* a free-standing (100) film of 6 cation layers cut from rutile (P42/mnm) SnO2, in-plane lattice relaxed, with areas as cut, bare: one-shot HSE06 on r²SCAN+rVV10 orbitals and geometries (remark: not checked against measurements; a one-shot gap may be too wide; the k-mesh can miss a band edge) EA (average of both surfaces) 6.12 eV, calculated band-gap energy (counting any surface states) 3.24 eV
* a free-standing (001) film of 6 cation layers cut from antipolar orthorhombic (Pbca) ZrO2, indexed on a 10.1 × 5.3 × 5.1 Å cell, at -1.5% biaxial strain, bare: r²SCAN+rVV10 (remark: not checked against measurements; the k-mesh can miss a band edge) electron affinity measured from the bulk E_C to the mean of the two surface vacuum levels 2.82 eV
* unsupported (-111) nanosheet comprising 5 cationic layers of m-HfO2 (P21/c), lattice relaxed parallel to the surface, original as-cut areas, both faces bare: one-shot HSE06 on r²SCAN+rVV10 orbitals and geometries (remark: not checked against measurements; the k-mesh can miss a band edge) electron affinity measured from the bulk E_C to the mean of the two surface vacuum levels 2.26 eV
* a free-standing (101) film of 5 cation layers cut from tetragonal (P42/nmc) Hf0.5Zr0.5O2, indexed on a 3.6 × 3.6 × 5.2 Å cell, Hf and Zr in alternate planes, with 3 HCl taken up on each face per 45 Å² cell: one-shot HSE06 on r²SCAN+rVV10 orbitals and geometries (remark: not checked against measurements; it may have no barrier to the lower form; sensitive to the arrangement of H; only metastable; the k-mesh can miss a band edge) electron affinity (EA) from the bulk conduction band minimum, higher-vacuum-level face 3.59 eV, χ (bulk CBM, lower-E_vac side) 3.22 eV
* free-standing rutile (P42/mnm) TiO2(101) slab with 7 cation layers, bare surfaces: r²SCAN+rVV10 (remark: not checked against measurements; the k-mesh can miss a band edge) electron affinity measured from the bulk E_C to the mean of the two surface vacuum levels 4.69 eV